Formula, Symmetry, Functional, Remark, Energy of formation [eV/atom]
Fe3TlCd2, P4/mmm, HSE, doubtful: it includes the strain energy of another functional's geometry, 0.36
Mg4Pd3Cd, R-3m, LDA, doubtful: it includes the strain energy of another functional's geometry, -0.57